Calculated properties

Within HSE06, a neutral vacant carbon site (Va_C) (next to 3 Hf, 2 Nb and 1 Ti) in C4 Hf2 Nb1 Ti1 (P2/m) (32-atom host supercell) is found to have a density of states within about 0.4 eV of the Fermi level of 0.178 states/eV per atom.